Calculated properties

When the aqueous equilibrium [Sn(OH)4(H2O)2] + C2H8O7P2 ⇌ [Sn(C2H6O7P2)(OH)2(H2O)2] + 2 H2O (ligand, in any protonation state: 1-hydroxyethane-1,1-diphosphonate) is calculated with PBE0-D3(BJ)/SMD//B3LYP-D4 with no outer waters (remark: not checked against measurements, and ωB97M-V/SMD's mean absolute error on binding constants is 8.1 log units), the log K at 25 °C is 15.9.
When the substitution step from [Zr(OH)₄(H₂O)₂] + CH₂O₂ to [Zr(CHO₂)(OH)₃(H₂O)₂] + H₂O in water (ligand, in any protonation state: formate) is calculated with r2SCAN-D4/SMD//B3LYP-D4 with no outer waters (remark: not checked against measurements, and ωB97M-V/SMD's mean absolute error on binding constants is 8.1 log units), the log K at 25 °C is 6.5.
We ran ωB97M-V/SMD//B3LYP-D4 with 12 explicit outer waters plus a DLPNO-CCSD(T) correction found without them on the aqueous equilibrium [NbO(OH)4(H2O)]⁻ + C2H2O4 ⇌ [NbO(C2O4)(OH)2(H2O)]⁻ + 2 H2O (ligand, in any protonation state: oxalate) (remark: not checked against measurements, and ωB97M-V/SMD's mean absolute error on binding constants is 1.8 log units) and found that its log K at 25 °C is 15.1.
When the substitution step from [Hf(OH)₄(H₂O)₂] + H₂O₂ to [Hf(HO₂)(OH)₃(H₂O)₂] + H₂O in water (ligand, in any protonation state: peroxide) is calculated with DLPNO-CCSD(T)/CBS//B3LYP-D4 plus ωB97M-V/SMD solvation with no outer waters (remark: not checked against measurements, and ωB97M-V/SMD's mean absolute error on binding constants is 8.1 log units), the log K at 25 °C is 1.0.
When the substitution step from [As(OH)₃] + C₃H₄O₄ to [As(C₃H₃O₄)(OH)₂] + H₂O in water (ligand, in any protonation state: malonate) is calculated with ωB97M-V/SMD//B3LYP-D4 with 12 explicit outer waters (remark: not checked against measurements, and ωB97M-V/SMD's mean absolute error on binding constants is 1.8 log units; a structure keeps a stray imaginary mode), the log K at 25 °C is -1.6 and the standard-state reaction Gibbs free energy (25 °C) is 8.9 kJ mol⁻¹.
When the aqueous equilibrium [WO2(OH)2(H2O)2] + C2H5NO2 ⇌ [WO2(C2H4NO2)(OH)(H2O)] + 2 H2O (ligand, in any protonation state: acetohydroxamate) is calculated with DLPNO-CCSD(T)/CBS//B3LYP-D4 plus ωB97M-V/SMD solvation with no outer waters (remark: not checked against measurements, and ωB97M-V/SMD's mean absolute error on binding constants is 8.1 log units), the log K at 25 °C is 8.9.
We ran ωB97M-V/SMD//B3LYP-D4 with no outer waters on the aqueous equilibrium [NbO(OH)4(H2O)]⁻ + C6H6O2 ⇌ [NbO(C6H4O2)(OH)2(H2O)]⁻ + 2 H2O (ligand, in any protonation state: catecholate) (remark: not checked against measurements, and ωB97M-V/SMD's mean absolute error on binding constants is 8.1 log units) and found that its log K at 25 °C is 9.6 and its standard-state reaction Gibbs free energy (25 °C) is -54.5 kJ mol⁻¹.
When NbO(OH)₃(H₂O)₂ + C₂H₂O₄ = NbO(C₂O₄)(OH)(H₂O)₂ + 2 H₂O (aqueous) (ligand, in any protonation state: oxalate) is calculated with ωB97M-V/SMD//B3LYP-D4 with 12 explicit outer waters plus a DLPNO-CCSD(T) correction found without them (remark: not checked against measurements, and ωB97M-V/SMD's mean absolute error on binding constants is 1.8 log units), the log K at 25 °C is 9.3.